Sr₂Mg₆Zn (No. 12) / r2SCAN (remark: metallic, and in good metals electrons carry most of the heat) / bulk-to-shear modulus ratio 2.01 / longitudinal wave speed c_L 4.43 km/s / shear wave velocity 2.42 km/s / average sound velocity 2.70 km/s / Θ_D 266 K / minimum phonon thermal conductivity 0.56 W/mK